Computed values

## niobium disilicide [P6_222], freestanding [10-10]-oriented nanowire, 0.58 nm in diameter,, 15 atoms per unit cell, composition Nb5Si10, T = 300 K, transport along the wire axis
PBEsol + non-self-consistent spin-orbit coupling on rescaled r²SCAN geometries results
remark: not checked against measurements; partly reconstructed from the ideal cut
ballistic conductance G_b: 0.988 G₀
Sharvin conductance per unit cross section G_Sh/A: 0.293 ×10¹⁵ S/m²
area-normalized ballistic conductance relative to bulk: 0.838
conductivity normalised by its bulk value at the same constant τ: 0.369

## purple plague [Fm-3m], freestanding [100]-oriented nanowire, 0.59 nm in diameter,, 9 atoms per unit cell, composition Al6Au3, T = 300 K, transport along the wire axis
PBEsol on rescaled r²SCAN geometries results
remark: not checked against measurements; partly reconstructed from the ideal cut; run without spin, though it may be magnetic
ballistic conductance G_b: 2.91 G₀
Sharvin conductance per unit cross section G_Sh/A: 0.836 ×10¹⁵ S/m²
area-normalized ballistic conductance relative to bulk: 1.13
conductivity normalised by its bulk value at the same constant τ: 0.474

## ScAl [Pm-3m], free-standing 0.76 nm diameter [100] nanowire, 8 atoms per repeat, as Al4Sc4, 300 K, current along the wire
PBEsol on rescaled r²SCAN geometries results
remark: not checked against measurements
ballistic quantum conductance at ΔE_F = -0.2 eV: 1.81 G₀
ballistic quantum conductance at ΔE_F = -0.1 eV: 3.25 G₀
ballistic quantum conductance at ΔE_F = +0.1 eV: 3.50 G₀
ballistic quantum conductance at ΔE_F = +0.2 eV: 3.65 G₀

## tantalum carbide [Fm-3m], freestanding [110]-oriented nanowire, 0.42 nm in diameter,, 4 atoms per unit cell, composition Ta2C2, T = 300 K, transport along the wire axis
RPBE on rescaled r²SCAN geometries results
remark: not checked against measurements; very sensitive to the Fermi level
ballistic quantum conductance at ΔE_F = -0.2 eV: 2.04 G₀
ballistic quantum conductance at ΔE_F = -0.1 eV: 1.21 G₀
ballistic quantum conductance at ΔE_F = +0.1 eV: 0.980 G₀
ballistic quantum conductance at ΔE_F = +0.2 eV: 0.995 G₀

## tungsten carbide [P-6m2], freestanding [0001]-oriented nanowire, 1.59 nm in diameter,, 54 atoms per unit cell, composition W27C27, T = 300 K, transport along the wire axis
PBEsol on rescaled r²SCAN geometries results
remark: not checked against measurements; functionals differ widely on its moments
ballistic quantum conductance at ΔE_F = -0.2 eV: 20.9 G₀
ballistic quantum conductance at ΔE_F = -0.1 eV: 20.4 G₀
ballistic quantum conductance at ΔE_F = +0.1 eV: 18.9 G₀
ballistic quantum conductance at ΔE_F = +0.2 eV: 19.9 G₀

## Al3Pd2 [P-3m1], freestanding [0001]-oriented nanowire, 1.25 nm in diameter,, 40 atoms per unit cell, composition Al24Pd16, T = 300 K, transport along the wire axis
PBEsol on rescaled r²SCAN geometries results
remark: not checked against measurements
ballistic quantum conductance at ΔE_F = -0.2 eV: 8.56 G₀
ballistic quantum conductance at ΔE_F = -0.1 eV: 8.33 G₀
ballistic quantum conductance at ΔE_F = +0.1 eV: 8.09 G₀
ballistic quantum conductance at ΔE_F = +0.2 eV: 9.81 G₀

## Ni2Al3 [P-3m1], free-standing 0.42 nm diameter [0001] nanowire, 5 atoms per repeat, as Al3Ni2, 300 K, current along the wire
RPBE on rescaled r²SCAN geometries results
remark: not checked against measurements; run without spin, though it may be magnetic
ballistic conductance G_b: 2.45 G₀
Sharvin conductance per unit cross section G_Sh/A: 1.32 ×10¹⁵ S/m²
area-normalized ballistic conductance relative to bulk: 2.94
conductivity normalised by its bulk value at the same constant τ: 1.96

## molybdenum disilicide [I4/mmm], freestanding [110]-oriented nanowire, 2 nm in diameter,, 106 atoms per unit cell, composition Mo36Si70, T = 300 K, transport along the wire axis
PBEsol on rescaled r²SCAN geometries results
remark: not checked against measurements; functionals differ widely on its moments; its moments gain little, and may vanish with more k-points; the k-mesh may miscount a channel
ballistic quantum conductance at ΔE_F = -0.2 eV: 8.30 G₀
ballistic quantum conductance at ΔE_F = -0.1 eV: 9.05 G₀
ballistic quantum conductance at ΔE_F = +0.1 eV: 12.0 G₀
ballistic quantum conductance at ΔE_F = +0.2 eV: 10.3 G₀

## Al3Cu2 [P-3m1], freestanding [0001]-oriented nanowire, 0.61 nm in diameter,, 10 atoms per unit cell, composition Al6Cu4, T = 300 K, transport along the wire axis
r²SCAN results
remark: not checked against measurements; partly reconstructed from the ideal cut; gapped, so only thermal carriers conduct and the value is very unsure
ballistic conductance G_b: 0.0225 G₀
Sharvin conductance per unit cross section G_Sh/A: 0.0060 ×10¹⁵ S/m²
area-normalized ballistic conductance relative to bulk: 0.0113
conductivity normalised by its bulk value at the same constant τ: 0.0034

## osmium monosilicide [Pm-3m], freestanding [111]-oriented nanowire, 0.94 nm in diameter,, 28 atoms per unit cell, composition Os14Si14, T = 300 K, transport along the wire axis
PBEsol on rescaled r²SCAN geometries results
remark: not checked against measurements
ballistic conductance G_b: 6.76 G₀
Sharvin conductance per unit cross section G_Sh/A: 0.751 ×10¹⁵ S/m²
area-normalized ballistic conductance relative to bulk: 1.55
conductivity normalised by its bulk value at the same constant τ: 0.459

## Al3Os2 [I4/mmm], freestanding [110]-oriented nanowire, 0.77 nm in diameter,, 15 atoms per unit cell, composition Al9Os6, T = 300 K, transport along the wire axis
r²SCAN results
remark: not checked against measurements; magnetic here, unlike the bulk, perhaps spuriously; another spin state competes
ballistic conductance G_b: 4.99 G₀
Sharvin conductance per unit cross section G_Sh/A: 0.829 ×10¹⁵ S/m²
area-normalized ballistic conductance relative to bulk: 1.49
conductivity normalised by its bulk value at the same constant τ: 1.09
majority-spin fraction of the ballistic conductance: 50 %

## AlCu3 [Pmmn], freestanding [010]-oriented nanowire, 0.6 nm in diameter,, 12 atoms per axial period (Al3Cu9), b longer than a, at 300 K, conduction along the wire axis
RPBE on rescaled r²SCAN geometries results
remark: not checked against measurements; partly reconstructed from the ideal cut
ballistic quantum conductance at ΔE_F = -0.2 eV: 3.42 G₀
ballistic quantum conductance at ΔE_F = -0.1 eV: 4.08 G₀
ballistic quantum conductance at ΔE_F = +0.1 eV: 4.25 G₀
ballistic quantum conductance at ΔE_F = +0.2 eV: 5.63 G₀

## titanium [P6_3/mmc], freestanding [0001]-oriented nanowire, 0.44 nm in diameter,, 4-atom repeat unit, axial transport at 300 K
RPBE on rescaled r²SCAN geometries results
remark: not checked against measurements; a lower magnetic state may have been missed; another spin state competes
ballistic quantum conductance at ΔE_F = -0.2 eV: 2.71 G₀
ballistic quantum conductance at ΔE_F = -0.1 eV: 1.30 G₀
ballistic quantum conductance at ΔE_F = +0.1 eV: 1.36 G₀
ballistic quantum conductance at ΔE_F = +0.2 eV: 0.758 G₀

## Nb3Al [Pm-3n], free-standing 0.83 nm diameter [100] nanowire, 16 atoms per repeat, as Al4Nb12, 300 K, current along the wire
PBEsol on rescaled r²SCAN geometries results
remark: not checked against measurements; very sensitive to the Fermi level
ballistic conductance G_b: 2.76 G₀
Sharvin conductance per unit cross section G_Sh/A: 0.401 ×10¹⁵ S/m²
area-normalized ballistic conductance relative to bulk: 0.414
conductivity normalised by its bulk value at the same constant τ: 0.292
majority-spin fraction of the ballistic conductance: 47 %

## AlOs [Pm-3m], freestanding [100]-oriented nanowire, 0.59 nm in diameter,, 6 atoms per unit cell, composition Al3Os3, T = 300 K, transport along the wire axis
PBEsol on rescaled r²SCAN geometries results
remark: not checked against measurements; its moments gain little, and may vanish with more k-points
ballistic quantum conductance at ΔE_F = -0.2 eV: 5.20 G₀
ballistic quantum conductance at ΔE_F = -0.1 eV: 5.55 G₀
ballistic quantum conductance at ΔE_F = +0.1 eV: 4.13 G₀
ballistic quantum conductance at ΔE_F = +0.2 eV: 2.88 G₀

## zirconium disilicide [Cmcm], freestanding [001]-oriented nanowire, 0.59 nm in diameter,, 6 atoms per unit cell, composition Zr2Si4, T = 300 K, transport along the wire axis
PBEsol on rescaled r²SCAN geometries results
remark: not checked against measurements
ballistic conductance G_b: 3.91 G₀
Sharvin conductance per unit cross section G_Sh/A: 1.12 ×10¹⁵ S/m²
area-normalized ballistic conductance relative to bulk: 2.97
conductivity normalised by its bulk value at the same constant τ: 2.30
majority-spin fraction of the ballistic conductance: 61 %

## Al3Ru2 [I4/mmm], freestanding [110]-oriented nanowire, 0.44 nm in diameter,, 5 atoms per unit cell, composition Al3Ru2, T = 300 K, transport along the wire axis
RPBE on rescaled r²SCAN geometries results
remark: not checked against measurements; functionals differ widely on its moments; its moments gain little, and may vanish with more k-points
ballistic conductance G_b: 1.40 G₀
Sharvin conductance per unit cross section G_Sh/A: 0.679 ×10¹⁵ S/m²
area-normalized ballistic conductance relative to bulk: 1.35
conductivity normalised by its bulk value at the same constant τ: 0.727
majority-spin fraction of the ballistic conductance: 40 %

## TiAl [P4/mmm], free-standing 1.71 nm diameter [110] nanowire, indices of the four-atom cell, 40 atoms per repeat, as Al20Ti20, 300 K, current along the wire
RPBE on rescaled r²SCAN geometries results
remark: not checked against measurements
ballistic conductance G_b: 14.8 G₀
Sharvin conductance per unit cross section G_Sh/A: 0.490 ×10¹⁵ S/m²
area-normalized ballistic conductance relative to bulk: 0.582
conductivity normalised by its bulk value at the same constant τ: 0.330
majority-spin fraction of the ballistic conductance: 46 %

## Ag [Fm-3m], free-standing 2.29 nm diameter [110] nanowire, 69 atoms per repeat, 300 K, current along the wire
RPBE on rescaled r²SCAN geometries results
remark: not checked against measurements
ballistic quantum conductance at ΔE_F = -0.2 eV: 43.6 G₀
ballistic quantum conductance at ΔE_F = -0.1 eV: 45.7 G₀
ballistic quantum conductance at ΔE_F = +0.1 eV: 48.1 G₀
ballistic quantum conductance at ΔE_F = +0.2 eV: 48.3 G₀

## iridium monosilicide [Pnma], freestanding [001]-oriented nanowire, 1.07 nm in diameter,, 40 atoms per unit cell, composition Ir20Si20, T = 300 K, transport along the wire axis
r²SCAN results
remark: not checked against measurements
ballistic conductance G_b: 3.13 G₀
Sharvin conductance per unit cross section G_Sh/A: 0.268 ×10¹⁵ S/m²
area-normalized ballistic conductance relative to bulk: 0.842
conductivity normalised by its bulk value at the same constant τ: 0.460

## gold [Fm-3m], freestanding [110]-oriented nanowire, 2.3 nm in diameter,, 69-atom repeat unit, axial transport at 300 K
PBEsol on rescaled r²SCAN geometries results
remark: not checked against measurements
ballistic conductance G_b: 48.4 G₀
Sharvin conductance per unit cross section G_Sh/A: 0.923 ×10¹⁵ S/m²
area-normalized ballistic conductance relative to bulk: 1.00
conductivity normalised by its bulk value at the same constant τ: 0.857

## ditantalum nitride [P-3m1], freestanding [2-1-10]-oriented nanowire, 1.08 nm in diameter,, 21 atoms per unit cell, composition Ta14N7, T = 300 K, transport along the wire axis
PBEsol on rescaled r²SCAN geometries results
remark: not checked against measurements
ballistic quantum conductance at ΔE_F = -0.2 eV: 5.98 G₀
ballistic quantum conductance at ΔE_F = -0.1 eV: 5.14 G₀
ballistic quantum conductance at ΔE_F = +0.1 eV: 5.39 G₀
ballistic quantum conductance at ΔE_F = +0.2 eV: 5.01 G₀

## TaN [P-6m2], free-standing 1.56 nm diameter [2-1-10] nanowire, 52 atoms per repeat, as Ta26N26, 300 K, current along the wire
RPBE on rescaled r²SCAN geometries results
remark: not checked against measurements
ballistic conductance G_b: 11.8 G₀
Sharvin conductance per unit cross section G_Sh/A: 0.470 ×10¹⁵ S/m²
area-normalized ballistic conductance relative to bulk: 11.4
conductivity normalised by its bulk value at the same constant τ: 10.5
majority-spin fraction of the ballistic conductance: 55 %

## W2N [I41/amd], free-standing 0.55 nm diameter [110] nanowire, 12 atoms per repeat, as W8N4, 300 K, current along the wire
PBEsol on rescaled r²SCAN geometries results
remark: not checked against measurements; partly reconstructed from the ideal cut; functionals differ widely on its moments; its moments gain little, and may vanish with more k-points; very sensitive to the Fermi level
ballistic conductance G_b: 0.504 G₀
Sharvin conductance per unit cross section G_Sh/A: 0.165 ×10¹⁵ S/m²
area-normalized ballistic conductance relative to bulk: 0.182
conductivity normalised by its bulk value at the same constant τ: 0.0273
relative contribution of the higher-conductance spin channel to the ballistic conductance: 55 %

## PdSi [Pnma], free-standing 0.47 nm diameter [010] nanowire, 4 atoms per repeat, as Pd2Si2, 300 K, current along the wire
PBEsol on rescaled r²SCAN geometries results
remark: not checked against measurements; gapped, so only thermal carriers conduct and the value is very unsure
ballistic conductance G_b: 0.221 G₀
Sharvin conductance per unit cross section G_Sh/A: 0.101 ×10¹⁵ S/m²
area-normalized ballistic conductance relative to bulk: 0.202
conductivity normalised by its bulk value at the same constant τ: 0.134

## platinum dialuminide [Fm-3m], freestanding [110]-oriented nanowire, 1.05 nm in diameter,, 21 atoms per unit cell, composition Al14Pt7, T = 300 K, transport along the wire axis
PBEsol + non-self-consistent spin-orbit coupling on rescaled r²SCAN geometries results
remark: not checked against measurements; partly reconstructed from the ideal cut
ballistic quantum conductance at ΔE_F = -0.2 eV: 6.16 G₀
ballistic quantum conductance at ΔE_F = -0.1 eV: 6.00 G₀
ballistic quantum conductance at ΔE_F = +0.1 eV: 5.41 G₀
ballistic quantum conductance at ΔE_F = +0.2 eV: 4.75 G₀

## scandium trialuminide [Pm-3m], freestanding [111]-oriented nanowire, 2.15 nm in diameter,, 151 atoms per unit cell, composition Al113Sc38, T = 300 K, transport along the wire axis
RPBE on rescaled r²SCAN geometries results
remark: not checked against measurements; the k-mesh may miscount a channel
ballistic quantum conductance at ΔE_F = -0.2 eV: 8.90 G₀
ballistic quantum conductance at ΔE_F = -0.1 eV: 8.57 G₀
ballistic quantum conductance at ΔE_F = +0.1 eV: 8.76 G₀
ballistic quantum conductance at ΔE_F = +0.2 eV: 7.86 G₀